Calculated properties

| crystal | symmetry | theory | result |
|---|---|---|---|
| HfCuAu₂ | Pmmn | r2SCAN meta-GGA | unscreened plasma energy of free electrons 5.05 eV; least unscreened plasma energy over polarisations 4.33 eV; lowest plasmon 12.20 eV; plasmonic quality −ε1/ε2 at 633 nm 0.02; sunlight absorbed by an opaque piece 41 %; daylight through a 10 nm film 29 % |
| Ag5Sb4 | I4/mmm | r2SCAN meta-GGA | unscreened plasma energy of free electrons 5.50 eV; least unscreened plasma energy over polarisations 5.16 eV; lowest plasmon 13.59 eV; plasmonic quality −ε1/ε2 at 633 nm 0.47; sunlight absorbed by an opaque piece 31 %; daylight through a 10 nm film 20 % |
| YAg₃Pd₄O₁₂ | Im3̄ | r2SCAN meta-GGA | unscreened plasma energy of free electrons 3.14 eV; sunlight absorbed by an opaque piece 56 %; daylight through a 10 nm film 32 %; mean interband ε2 from 800 to 2500 nm 8.5 |
| CaHfCu₄Al₂ | P6̄m2 | r2SCAN meta-GGA | unscreened plasma energy of free electrons 3.98 eV; least unscreened plasma energy over polarisations 2.23 eV; lowest plasmon 13.77 eV; sunlight absorbed by an opaque piece 44 %; daylight through a 10 nm film 28 %; width of hyperbolic range 0.11 eV |
| Au₄InBi | Cmcm | r2SCAN meta-GGA | unscreened plasma energy of free electrons 5.02 eV; least unscreened plasma energy over polarisations 3.87 eV; lowest plasmon 10.40 eV; plasmonic quality −ε1/ε2 at 633 nm 0.75; sunlight absorbed by an opaque piece 26 %; daylight through a 10 nm film 21 % |
| Ba₃Ga₂Si₄ | C2/m | r2SCAN meta-GGA | unscreened plasma energy of free electrons 3.37 eV; least unscreened plasma energy over polarisations 1.90 eV; lowest plasmon 11.56 eV; sunlight absorbed by an opaque piece 55 %; daylight through a 10 nm film 41 %; width of hyperbolic range 0.00 eV |
| CrCoPt2 | I4/mmm | r2SCAN meta-GGA | unscreened plasma energy of free electrons 4.14 eV; plasmonic quality −ε1/ε2 at 633 nm 0.35; sunlight absorbed by an opaque piece 34 %; daylight through a 10 nm film 18 %; mean interband ε2 from 800 to 2500 nm 55 |
| Y₂TiNi₃Ge₄ | P4̄m2 | r2SCAN meta-GGA | unscreened plasma energy of free electrons 3.17 eV; least unscreened plasma energy over polarisations 1.08 eV; lowest plasmon 16.47 eV; plasmonic quality −ε1/ε2 at 633 nm 0.04; sunlight absorbed by an opaque piece 47 %; daylight through a 10 nm film 31 % |
| Zr4Pd3Pt | Pm | r2SCAN meta-GGA | unscreened plasma energy of free electrons 2.91 eV; least unscreened plasma energy over polarisations 2.63 eV; lowest plasmon 14.28 eV; plasmonic quality −ε1/ε2 at 633 nm 0.06; sunlight absorbed by an opaque piece 44 %; daylight through a 10 nm film 27 % |
| Hf5Si3 | P63/mcm | r2SCAN meta-GGA | unscreened plasma energy of free electrons 3.03 eV; least unscreened plasma energy over polarisations 2.63 eV; lowest plasmon 18.96 eV; sunlight absorbed by an opaque piece 47 %; daylight through a 10 nm film 21 %; width of hyperbolic range 0.00 eV |
| ZrCoCu | Cmcm | r2SCAN meta-GGA | unscreened plasma energy of free electrons 4.02 eV; least unscreened plasma energy over polarisations 3.62 eV; lowest plasmon 14.92 eV; plasmonic quality −ε1/ε2 at 633 nm 0.04; sunlight absorbed by an opaque piece 37 %; daylight through a 10 nm film 16 % |
| La₂CuZnSi₂ | P6̄m2 | r2SCAN meta-GGA | unscreened plasma energy of free electrons 2.74 eV; least unscreened plasma energy over polarisations 1.09 eV; lowest plasmon 13.36 eV; sunlight absorbed by an opaque piece 53 %; daylight through a 10 nm film 32 %; width of hyperbolic range 0.00 eV |
| La2NiCu3Sb4 | P-4m2 | r2SCAN meta-GGA | unscreened plasma energy of free electrons 4.38 eV; least unscreened plasma energy over polarisations 1.74 eV; lowest plasmon 14.15 eV; plasmonic quality −ε1/ε2 at 633 nm 0.10; sunlight absorbed by an opaque piece 43 %; daylight through a 10 nm film 26 % |
| Ti₇SiN₈ | Fm3̄m | r2SCAN meta-GGA | unscreened plasma energy of free electrons 5.37 eV; lowest plasmon 13.72 eV; plasmonic quality −ε1/ε2 at 633 nm 1.5; sunlight absorbed by an opaque piece 30 %; daylight through a 10 nm film 55 %; mean interband ε2 from 800 to 2500 nm 28 |
| La₂NiPt | P2₁/m | r2SCAN meta-GGA | unscreened plasma energy of free electrons 4.78 eV; least unscreened plasma energy over polarisations 3.96 eV; lowest plasmon 11.65 eV; plasmonic quality −ε1/ε2 at 633 nm 0.13; sunlight absorbed by an opaque piece 42 %; daylight through a 10 nm film 25 % |
| dicobalt carbide | Pnnm | r2SCAN meta-GGA | unscreened plasma energy of free electrons 2.32 eV; least unscreened plasma energy over polarisations 1.96 eV; lowest plasmon 13.06 eV; sunlight absorbed by an opaque piece 45 %; daylight through a 10 nm film 23 %; width of hyperbolic range 0.00 eV |
| Zr₂NbSi₂ | P4/mbm | r2SCAN meta-GGA | unscreened plasma energy of free electrons 3.65 eV; least unscreened plasma energy over polarisations 3.39 eV; lowest plasmon 18.32 eV; sunlight absorbed by an opaque piece 46 %; daylight through a 10 nm film 27 %; width of hyperbolic range 0.00 eV |
| PtZnGa | P42/mmc | r2SCAN meta-GGA | unscreened plasma energy of free electrons 7.38 eV; lowest plasmon 14.77 eV; plasmonic quality −ε1/ε2 at 633 nm 1.6; sunlight absorbed by an opaque piece 22 %; daylight through a 10 nm film 33 %; width of hyperbolic range 0.00 eV |
| Sr₂Pd₂Pt | C2/c | r2SCAN meta-GGA | unscreened plasma energy of free electrons 2.52 eV; least unscreened plasma energy over polarisations 2.12 eV; lowest plasmon 6.78 eV; sunlight absorbed by an opaque piece 51 %; daylight through a 10 nm film 33 %; width of hyperbolic range 0.00 eV |
| Ba5Ag4In | P4/mmm | r2SCAN meta-GGA | unscreened plasma energy of free electrons 3.54 eV; least unscreened plasma energy over polarisations 2.83 eV; lowest plasmon 6.67 eV; sunlight absorbed by an opaque piece 46 %; daylight through a 10 nm film 42 %; width of hyperbolic range 0.00 eV |
| TiMo | Cmmm | r2SCAN meta-GGA | unscreened plasma energy of free electrons 6.99 eV; least unscreened plasma energy over polarisations 6.81 eV; lowest plasmon 10.73 eV; plasmonic quality −ε1/ε2 at 633 nm 0.24; sunlight absorbed by an opaque piece 33 %; daylight through a 10 nm film 18 % |
| SrNiZn₃ | Cmcm | r2SCAN meta-GGA | unscreened plasma energy of free electrons 3.97 eV; least unscreened plasma energy over polarisations 3.33 eV; lowest plasmon 12.29 eV; plasmonic quality −ε1/ε2 at 633 nm 0.29; sunlight absorbed by an opaque piece 37 %; daylight through a 10 nm film 27 % |
| SrCaN | P2₁/m | r2SCAN+rVV10 | unscreened plasma energy of free electrons 2.68 eV; least unscreened plasma energy over polarisations 0.92 eV; lowest plasmon 1.37 eV; interband onset 1.76 eV; width of clear window above plasmon 0.39 eV; sunlight absorbed by an opaque piece 69 % |
| ZrCoPdZn | F4̄3m | r2SCAN meta-GGA | unscreened plasma energy of free electrons 3.69 eV; lowest plasmon 14.23 eV; sunlight absorbed by an opaque piece 45 %; daylight through a 10 nm film 25 %; mean interband ε2 from 800 to 2500 nm 31 |
| YHgIn₂ | P4/mmm | r2SCAN meta-GGA | unscreened plasma energy of free electrons 5.61 eV; lowest plasmon 11.92 eV; plasmonic quality −ε1/ε2 at 633 nm 0.81; sunlight absorbed by an opaque piece 28 %; daylight through a 10 nm film 19 %; width of hyperbolic range 0.00 eV |
| HfZrRu₂ | P4/mmm | r2SCAN meta-GGA | unscreened plasma energy of free electrons 4.47 eV; lowest plasmon 12.62 eV; sunlight absorbed by an opaque piece 46 %; daylight through a 10 nm film 22 %; width of hyperbolic range 0.00 eV; mean interband ε2 from 800 to 2500 nm 28 |
| BaSr2MgO | P4/mmm | r2SCAN+rVV10 | unscreened plasma energy of free electrons 2.72 eV; least unscreened plasma energy over polarisations 2.64 eV; lowest plasmon 5.89 eV; plasmonic quality −ε1/ε2 at 633 nm 0.06; sunlight absorbed by an opaque piece 52 %; daylight through a 10 nm film 51 % |
| Y₄PdPS₂ | P2/m | r2SCAN meta-GGA | unscreened plasma energy of free electrons 2.54 eV; least unscreened plasma energy over polarisations 2.10 eV; lowest plasmon 13.24 eV; sunlight absorbed by an opaque piece 56 %; daylight through a 10 nm film 44 %; width of hyperbolic range 0.00 eV |
| Y₂AlSn₂ | Immm | r2SCAN meta-GGA | unscreened plasma energy of free electrons 4.40 eV; least unscreened plasma energy over polarisations 3.03 eV; lowest plasmon 13.56 eV; sunlight absorbed by an opaque piece 46 %; daylight through a 10 nm film 28 %; width of hyperbolic range 0.00 eV |
| Sc₄BiAsTe₂ | P2/m | r2SCAN meta-GGA | unscreened plasma energy of free electrons 3.28 eV; least unscreened plasma energy over polarisations 2.81 eV; lowest plasmon 16.38 eV; sunlight absorbed by an opaque piece 61 %; daylight through a 10 nm film 43 %; width of hyperbolic range 0.00 eV |
| PdAuZnIn | F4̄3m | r2SCAN meta-GGA | unscreened plasma energy of free electrons 8.49 eV; lowest plasmon 11.14 eV; plasmonic quality −ε1/ε2 at 633 nm 1.3; sunlight absorbed by an opaque piece 24 %; daylight through a 10 nm film 45 %; mean interband ε2 from 800 to 2500 nm 4.7 |
| CaCuAuGa₂ | I4̄m2 | r2SCAN meta-GGA | unscreened plasma energy of free electrons 6.52 eV; least unscreened plasma energy over polarisations 6.43 eV; lowest plasmon 12.61 eV; plasmonic quality −ε1/ε2 at 633 nm 1.1; sunlight absorbed by an opaque piece 28 %; daylight through a 10 nm film 38 % |